Calculations on substitutional arsenic on the sulfur site (next to 3 Mo) in TiMo<sub>3</sub>S<sub>2</sub>Se<sub>6</sub> (Cm, monoclinic) (1 in 4) with rVV10 yield an average DOS within approximately ±0.4 eV of the Fermi level of 0.505 states/eV per atom.

Calculations on SrNiPb<sub>3</sub> (I4mm, tetragonal) with r2SCAN+rVV10 yield an average DOS within approximately ±0.4 eV of the Fermi level of 0.396 states/eV per atom.

With r2SCAN, we obtain for a neutral protactinium vacancy in PaP<sub>2</sub> (protactinium diphosphide) (P4/nmm, tetragonal) (24-atom cell) an average DOS within approximately ±0.4 eV of the Fermi level of 0.527 states/eV per atom.

Calculations on a neutral bismuth vacancy (site 1 of 2) in Ni<sub>2</sub>InBi (P-6m2, hexagonal) (36-atom cell) with r2SCAN yield an average DOS within approximately ±0.4 eV of the Fermi level of 0.654 states/eV per atom.

Calculations on epsilon-FeSi-type nickel monosilicide with PBEsol yield an average DOS within approximately ±0.4 eV of the Fermi level of 0.353 states/eV per atom.

With HSE06, we obtain for a neutral silicon vacancy (site 4 of 7) in SnSi<sub>7</sub>C<sub>2</sub> (Cm, monoclinic) (30-atom cell) (remark: doubtful: a missing or small moment may come from starting with too little spin, or none) an average DOS within approximately ±0.4 eV of the Fermi level of 0.158 states/eV per atom.

Calculations on MnFe<sub>2</sub>Pd<sub>3</sub>Ni<sub>3</sub> (R32, rhombohedral) with LDA yield an average DOS within approximately ±0.4 eV of the Fermi level of 0.886 states/eV per atom, a spin polarisation of the electronic states near the Fermi level of -36.45 % and a largest local spin magnetic moment μ<sub>spin</sub> of 3.474 Bohr magnetons.

With PBEsol, we obtain for Nb<sub>3</sub>Co<sub>2</sub>Cu (P4/mmm, tetragonal) an average DOS within approximately ±0.4 eV of the Fermi level of 1.026 states/eV per atom.

Calculations on substitutional lithium on the copper site in Ba<sub>2</sub>CuZnO<sub>4</sub> (P4/mmm, tetragonal) (1 in 4) with LDA yield an average DOS within approximately ±0.4 eV of the Fermi level of 0.095 states/eV per atom.

Calculations on Na substituting for Ti (next to 10 Pd and 4 Ti) in Ti3Pd5 (P4/mmm) (1 in 12) with r2SCAN yield an average DOS within approximately ±0.4 eV of the Fermi level of 0.740 states/eV per atom.

Calculations on Nb<sub>2</sub>Pd<sub>9</sub>Sb (P4/mmm, tetragonal) with r2SCAN-L yield an average DOS within approximately ±0.4 eV of the Fermi level of 0.704 states/eV per atom.

With r2SCAN, we obtain for V2Co (I4/mcm) an average DOS within approximately ±0.4 eV of the Fermi level of 1.094 states/eV per atom.

Calculations on Ru<sub>4</sub>IrNi<sub>2</sub> (P3m1, trigonal) with r2SCAN+rVV10 yield an average DOS within approximately ±0.4 eV of the Fermi level of 1.072 states/eV per atom.

With GAM, we obtain for substitutional gold on the zinc site (11-fold site) in LaPt<sub>4</sub>Zn<sub>6</sub> (P-6m2, hexagonal) (1 in 18) an average DOS within approximately ±0.4 eV of the Fermi level of 0.400 states/eV per atom.

Calculations on a neutral iridium vacancy in CuIrCl<sub>6</sub> (C2/m, monoclinic) (32-atom cell) with HSE06+D3(BJ) yield an average DOS within approximately ±0.4 eV of the Fermi level of 0.095 states/eV per atom, a spin polarisation of the electronic states near the Fermi level of -65.18 %, a cell spin magnetic moment of 7 Bohr magnetons and a largest local spin magnetic moment μ<sub>spin</sub> of 0.709 Bohr magnetons.

With rev-vdW-DF2, we obtain for neutral interstitial magnesium in SrMg<sub>6</sub>Zn<sub>4</sub> (P-6m2, hexagonal) (33-atom cell) an average DOS within approximately ±0.4 eV of the Fermi level of 0.372 states/eV per atom.